Simulation summary

| Compound | Case | Functional | Remark | Result |
|---|---|---|---|---|
| pseudomorphic Si0.5Ge0.5 layer on the Si(001) substrate | Ge atom (bonded to 4 Si at 2.39 to 2.40 Å; 3.9 Å from the defect's centre; 0.7 Å into the Si0.5Ge0.5 from the interface) at a Si vacancy (charge 0; 3.5 Å into the Si0.5Ge0.5 from the interface) in a stack | HSE06 ΔSCF | atoms' shifts narrowly missed their lab check; one small model of the interface | defect-induced shift in the Ge 2p binding energy of the same atom -0.11 eV |
| diamond-cubic germanium | pair made of a Li interstitial and a substitutional Sn dopant, at the measured lattice, charge +1, atom: Ge with 3 Ge at 2.43 to 2.47 Å, 1 Li at 2.56 Å and 1 Sn at 2.63 Å, 2.6 Å from the defect | PBEsol ΔSCF on r2SCAN geometries | such values missed their lab check; one k-point can split like atoms by about 0.3 eV | Ge 2p core-level shift relative to the perfect crystal 0.23 eV |
| wurtzite aluminium nitride | pair made of Zn incorporated on the Al sublattice and Ge incorporated on the Al sublattice, charge 0, atom: Ge with 4 N at 1.83 to 1.89 Å, part of the defect | HSE06 ΔSCF on r2SCAN geometries | such values missed their lab check | Ge 2p XPS chemical shift vs. Ge on the Al site (q = +1) -0.63 eV |
| GeO2/Ge(001) | Ge atom (bonded to 4 O at 1.71 to 1.85 Å; 2.3 Å from the defect's centre; 3.3 Å into the amorphous GeO2 from the interface) at interstitial H (charge +1; 1.7 Å into the amorphous GeO2 from the interface) in a stack | HSE06 ΔSCF | atoms' shifts narrowly missed their lab check; one small model of the interface; includes this model's interface dipole | ΔEB(Ge 2p) referenced to the mean EB inside the Ge without the defect 3.21 eV |